Pb4Al6O12Te (I-43m) was studied in r2SCAN, where its ΔH_f equals -2.5 eV per atom.

Within r2SCAN, Sc3Si5 (Fdd2) is found to have a ΔH_f of -0.6 eV per atom. Experiment gives Sc3Si5 (AlB2 type, P6/mmm) a formation enthalpy of -569 kJ/mol, or -0.737 eV/atom (298 K).